DFT results

[HfCl3(H2O)4]⁺ cation in water, pentagonal bipyramidal, S = 0 / B3LYP-D4/C-PCM with 12 explicit outer waters / mean length of the Hf–Cl bonds 2.517 Å / ⟨r(Hf–OH2)⟩ 2.201 Å / number of hydrogen bonds donated to outer-sphere water molecules 7 / no. of H-bonds accepted from outer H₂O 3